Calculated properties

Crystal & Method & Remark & log10 k_des(200 °C) in s⁻¹ & log10 k_des(300 °C) in s⁻¹ & log10 k_des(400 °C) in s⁻¹ \\
\hline
Si-terminated hexagonal MoSi2(10-11) with adsorbed SiH3Cl & detailed balance with unit sticking on r2SCAN+rVV10//rev-vdW-DF2 & the same calculation in rev-vdW-DF2 missed its lab check on binding energies & 11.8 & 12.3 & 12.5 \\